Calculated properties

(001)-oriented Ga4SiO8 surface in C2/m, 22.6 Å film by r²SCAN+D3(BJ) -> ionization potential 6.9 eV
(11-20)-oriented CsNiCl3-type rubidium cobalt trichloride surface, 10.4 Å film by r2SCAN (remark: doubtful: the run may have ended in a false, metastable or unconverged electronic or spin state) -> ionization potential 5.7 eV
SrWO4 in Cmc21, (010) surface, 14.5 Å film by optB88-vdW -> ionization potential 7.1 eV
HgCd2Te3, slab cut parallel to the (010) plane, about 14 Å thick ({110} on the underlying cubic axes) by r2SCAN -> ionization potential 5.2 eV
(010)-oriented Zn2Cd3SeTe4 surface in Imm2, 8.8 Å film by HISS -> ionization potential 6.0 eV
(100)-oriented Zn3SSeTe surface in Imm2, 6.1 Å film by r2SCAN -> ionization potential 5.5 eV
(100)-oriented InTlSe surface in C2/m, 10.8 Å film by LDA -> ionization potential 3.7 eV
RbCuCl3 in I4/mmm, (100) surface, 6.8 Å film by LDA -> ionization potential 6.8 eV
(11-20)-oriented Al2Ga2BAs5 surface in R3m, 5.8 Å film by r2SCAN -> ionization potential 4.9 eV
(001)-oriented scheelite-type calcium molybdate surface in I41/a, 11.3 Å film by r2SCAN -> ionization potential 7.7 eV
(110)-oriented pyrite-type lead dioxide surface in Pa-3, 3.8 Å film by r2SCAN -> ionization potential 7.6 eV
Fr2ScAgCl6 in Fm-3m, (110) surface, 14.7 Å film by r2SCAN -> ionization potential 6.9 eV
NaC (sodium carbide) in Immm, (010)-oriented surface, 10.8 Å film by HSE06 -> ionization potential 6.0 eV
(11-20)-oriented IrCsS2 surface in P63/mmc, 9.4 Å film by r²SCAN+D3(BJ) -> ionization potential 3.0 eV
(001)-oriented PtSbAs surface in P213, 6.2 Å film by N12-SX -> ionization potential 4.9 eV
(110)-oriented ReTl2Cl2Br4 surface in C2/m, 23.0 Å film by r²SCAN+rVV10 (remark: not the ground state) -> ionization potential 6.0 eV
NaSe in P63/mmc, (11-20) surface, 11.6 Å film by HISS -> ionization potential 5.1 eV
AlGaSe3 in Cmc21, two-dimensional (2D) nanosheet, 2 layers by rVV10 -> ionization potential 6.1 eV
TiHf2S4Se2, two-dimensional (2D) nanosheet by LDA -> ionization potential 6.0 eV
(110)-oriented K2FrAs surface in Fm-3m, 8.8 Å film by HSE06 -> ionization potential 2.6 eV
(100)-oriented BiCa2F surface in P21/c, 8.8 Å film by PBEsol -> ionization potential 3.1 eV
(010)-oriented TmSeO3Cl surface in Pnma, 6.9 Å film by HSE06 -> ionization potential 8.2 eV
(100)-oriented In3PAs2 surface in Imm2, 6.4 Å film by PBEsol -> ionization potential 5.0 eV
Cs2In2As2S, (110) film, about 12 Å thick (on the ordered crystal's own axes), with Tl for the outermost Cs by HSE12 -> ionization potential 5.3 eV
SnMgSi2O6 in R3, two-dimensional (2D) nanosheet, 1 layer by HSE06+D3 (remark: doubtful) -> ionization potential 5.2 eV
Li2O (lithium oxide) in P42/mnm, (101)-oriented surface, 10.0 Å film by r2SCAN -> ionization potential 4.2 eV
(010)-oriented Cs5H4Br surface in C2/m, 9.1 Å film by HSE06 -> ionization potential 3.8 eV
(110)-oriented SnAuCa4N2 surface in Amm2, 5.7 Å film by r2SCAN -> ionization potential 2.7 eV
(010)-oriented CuNbTe2 surface in P21/m, 3.8 Å film by HSE06 -> ionization potential 4.7 eV
(100)-oriented ordered PbS0.6Se0.4 surface in C2/m, 12.2 Å film by PBEsol -> ionization potential 4.9 eV
(010)-oriented AuK5Cl4 surface in C2/m, 6.7 Å film by r²SCAN+rVV10 -> ionization potential 4.9 eV
(100)-oriented NbRb2O3F surface in I4mm, 10.0 Å film by PBEsol -> ionization potential 3.8 eV